DFT results

When a vacant zirconium site (VZr) in ordered Hf₀.₅Zr₀.₅O₂ (space group Pc, monoclinic) (polar orthorhombic phase, Hf and Zr in alternate (001) planes, charge -3, spin 1/2, about C1 symmetry, nucleus: Hf with 7 O at 2.01 to 2.28 Å, 2.12 Å from the atom with the most spin) is calculated with DD-PBE0 on HSE06 geometries (remark: this charge is never the stable one), the net spin on the atom (in its Voronoi cell) is -0.009 electrons.

When B on Si's site next to B on Si's site in 4H-SiC (space group P63mc) (4H polytype, charge -1, spin 1/2, on the hexagonal site of Si and the hexagonal site of Si, about C1 symmetry, nucleus: C with 4 Si at 1.88 to 1.89 Å, 2.95 Å from the atom with the most spin) is calculated with r2SCAN on HSE06 geometries, the net spin on the atom (in its Voronoi cell) is 0.034 electrons.

When Y on Ti's site in anatase TiO2 (space group I41/amd) (charge +1, spin 1, about D2d symmetry, nucleus: O with 3 Ti at 1.92 to 1.99 Å, 2.68 Å from the atom with the most spin, mean of 8 alike) is calculated with r2SCAN on HSE06 geometries (remark: a lower, rearranged state exists), the net spin on the atom (in its Voronoi cell) is 0.046 electrons.

We ran r2SCAN on HSE06 geometries on the fluorine-vacancy pair (FO–VO) in monoclinic zirconium(IV) oxide (charge 0, spin 1/2, on the O site with 4 Zr at a mean 2.21 Å and the O site with 3 Zr at a mean 2.09 Å, about C1 symmetry, nucleus: Zr with 6 O at 2.04 to 2.31 Å, 3.33 Å from the atom with the most spin) and found that its net spin on the atom (in its Voronoi cell) is 0.054 electrons.

When the phosphorus-vacancy pair (PSi–VN) in beta-trisilicon tetranitride (space group P6₃/m, hexagonal) (charge +1, spin 1/2, on the N site with 3 Si at a mean 1.74 Å, about C1 symmetry, nucleus: Si with 4 N at 1.73 Å, 5.89 Å from the atom with the most spin) is calculated with PBEsol on HSE06 geometries (remark: this charge is never the stable one), the net spin on the atom (in its Voronoi cell) is 0.008 electrons.

We ran PBEsol on HSE06 geometries on Te on Si's site next to a vacancy of Si in diamond cubic Si (space group Fd-3m) (charge +1, spin 1/2, about Cs symmetry, nucleus: Si with 3 Si at 2.34 Å, with the most spin) and found that its net spin on the atom (in its Voronoi cell) is 0.387 electrons.

When the carbon-carbon pair (CO–CO) in monoclinic hafnium(IV) oxide (space group P2₁/c, monoclinic) (charge +1, spin 1/2, on the O site with 3 Hf at a mean 2.08 Å and the O site with 3 Hf at a mean 2.08 Å, about C1 symmetry, nucleus: Hf with 6 O at 2.05 to 2.21 Å and 1 C at 2.36 Å, 2.36 Å from the atom with the most spin) is calculated with HSE06, the net spin on the atom (in its Voronoi cell) is 0.041 electrons, the net p spin on the atom (in its PAW sphere) is 0.001 electrons and the net d spin on the atom (in its PAW sphere) is 0.035 electrons.

We ran r2SCAN on HSE06 geometries on a vacant germanium site (VGe) in zinc-blende Si₀.₅Ge₀.₅ (an ordered alloy, charge -1, spin 1/2, about Cs symmetry, nucleus: Si with 4 Ge at 2.40 to 2.43 Å, 7.52 Å from the atom with the most spin) (remark: a lower, rearranged state exists; the state is in doubt; the ground state is unsure) and found that its net spin on the atom (in its Voronoi cell) is 0.035 electrons.

When nitrogen on the oxygen site (NO) in sinoite (disilicon dinitride oxide) (charge 0, spin 1/2, about Cs symmetry, nucleus: Si with 4 N at 1.70 to 1.72 Å, 1.7 Å from the atom with the most spin, mean of 2 alike) is calculated with PBEsol on HSE06 geometries, the net spin on the atom (in its Voronoi cell) is 0.002 electrons.

We ran PBEsol on HSE06 geometries on a vacant indium site (VIn) in zinc-blende indium monophosphide (charge -2, spin 1/2, about C3v symmetry, nucleus: In with 4 P at 2.55 to 2.58 Å, 2.56 Å from the atom with the most spin, mean of 3 alike) and found that its net spin on the atom (in its Voronoi cell) is 0.007 electrons.

When the vacancy-vacancy pair (VO–VSi) in hafnium(IV) silicate (space group I4₁/amd, tetragonal) (charge -3, spin 1/2, about Cs symmetry, nucleus: Si with 4 O at 1.62 Å, 3.64 Å from the atom with the most spin) is calculated with r2SCAN on HSE06 geometries, the net spin on the atom (in its Voronoi cell) is 0.005 electrons.

We ran r2SCAN on HSE06 geometries on the hydrogen-hydrogen pair (Hᵢ–Hᵢ) in hexagonal lanthanum sesquioxide (space group P3̄m1, trigonal) (charge -1, spin 1/2, about C2 symmetry, nucleus: La with 7 O at 2.35 to 2.87 Å and 1 H at 2.66 Å, 4.78 Å from the atom with the most spin, mean of 2 alike) (remark: this charge is never the stable one) and found that its net spin on the atom (in its Voronoi cell) is 0.004 electrons.

We ran r2SCAN on HSE06 geometries on C on O's site in alpha-Al2O3 (space group R-3c) (charge +3, spin 1/2, about C1 symmetry, nucleus: C with 2 O at 1.41 to 1.43 Å and 2 Al at 2.16 to 2.18 Å, part of the defect and with the most spin) and found that its net spin on the atom (in its Voronoi cell) is 0.615 electrons.

We ran PBEsol on HSE06 geometries on boron at an interstitial site (Bᵢ) in α-quartz silicon(IV) oxide (space group P3₂21, trigonal) (charge +2, spin 1/2, about C1 symmetry, nucleus: Si with 4 O at 1.56 to 1.71 Å and 1 B at 2.33 Å, 2.33 Å from the atom with the most spin) (remark: this charge is never the stable one) and found that its net spin on the atom (in its Voronoi cell) is 0.007 electrons.

We ran DD-PBE0 on HSE06 geometries on the iron-vacancy pair (FeGa–VN) in wurtzite gallium mononitride (space group P6₃mc, hexagonal) (charge +3, spin 5/2, about C3v symmetry, nucleus: Ga with 4 N at 1.91 to 2.00 Å and 1 Fe at 2.71 Å, 2.71 Å from the atom with the most spin, mean of 3 alike) and found that its net spin on the atom (in its Voronoi cell) is 0.004 electrons.

When a lattice vacancy (VGe) in diamond-cubic germanium (at the measured lattice, charge -3, spin 1/2, about C1 symmetry, nucleus: Ge with 4 Ge at 2.45 to 2.48 Å, 7.53 Å from the atom with the most spin) is calculated with HSE06 (remark: probably depends on the cell's size; sensitive to the k-mesh), the net spin on the atom (in its Voronoi cell) is 0.032 electrons, the net s spin on the atom (in its PAW sphere) is 0.003 electrons, the net p spin on the atom (in its PAW sphere) is 0.017 electrons and the net d spin on the atom (in its PAW sphere) is 0.001 electrons.